Computed values

RPBE on rescaled rev-vdW-DF2 geometries run on Si/Ti-terminated C54-TiSi2(131) with one Si atom 0.5 Å below the surface replaced by Ge, lattice constants ordered a < b < c (remark: the same calculation in rev-vdW-DF2 missed its lab check on pure metals; run without spin, though it may be magnetic) finished: substitution energy (Ge taken from solid Ge, Si returned to solid Si) = 0.07 eV, segregation energy (from the like site 4.6 Å deep, negative if this site is favored) = -0.26 eV
BEEF-vdW on rescaled rev-vdW-DF2 geometries run on Mo in place of one Si atom 0.6 Å below the Si-terminated hexagonal MoSi2(10-11) surface (remark: the same calculation in rev-vdW-DF2 missed its lab check on pure metals) finished: substitution energy (Mo taken from solid Mo, Si returned to solid Si) = 1.54 eV, segregation energy (from the like site 4.5 Å deep, negative if this site is favored) = -0.75 eV
rev-vdW-DF2 run on stepped Ru(10-15) with one Ru atom at a depth of 3.9 Å replaced by Ga (remark: this method missed its lab check on pure metals) finished: substitution energy (Ga taken from gaseous GaH3 minus 3/2 H2, Ru returned to solid Ru) = -1.56 eV
RPBE on rescaled rev-vdW-DF2 geometries run on stepped Ir(211) with one top-plane Ir atom replaced by Co (remark: the same calculation in rev-vdW-DF2 missed its lab check on pure metals) finished: substitution energy (Co taken from ferromagnetic solid Co, Ir returned to solid Ir) = -0.13 eV, segregation energy (from the like site 4.6 Å deep, negative if this site is favored) = -0.24 eV
r2SCAN+rVV10 on rescaled rev-vdW-DF2 geometries run on Sb substituting for one Rh atom at a depth of 5.2 Å in Rh(110) (remark: the same calculation in rev-vdW-DF2 missed its lab check on pure metals) finished: substitution energy (Sb taken from gaseous SbH3 minus 3/2 H2, Rh returned to solid Rh) = -1.88 eV
r2SCAN+rVV10 on rescaled rev-vdW-DF2 geometries run on stepped Mo(321) with one Mo atom at a depth of 0.7 Å replaced by Al (remark: the same calculation in rev-vdW-DF2 missed its lab check on pure metals) finished: substitution energy (Al taken from solid Al, Mo returned to solid Mo) = -1.36 eV, segregation energy (from the like site 4.0 Å deep, negative if this site is favored) = -0.80 eV
r2SCAN+rVV10 on rescaled rev-vdW-DF2 geometries run on Mo substituting for one Ni atom at a depth of 3.3 Å in Ni/Si-terminated NiSi(010), indexed with b < a < c (remark: the same calculation in rev-vdW-DF2 missed its lab check on pure metals) finished: substitution energy (Mo taken from solid Mo, Ni returned to ferromagnetic solid Ni) = 1.65 eV, segregation energy (from the like site 5.0 Å deep, negative if this site is favored) = -0.17 eV